First-principles data

[EV93] Ti2CuAl2 (space group R3m): density of states within about 0.2 eV of the Fermi level = 0.729 states/eV per atom
[EV93] Mn3Ge (space group P63/mmc), +1.6% uniaxial strain along [1-100]: net magnetic moment = 1.22 μB/atom; vs experimental value: unstrained Mn3Ge (D0_22, I4/mmm): saturation moment per atom = 0.23 μB (298 K, composition Mn3.4Ge)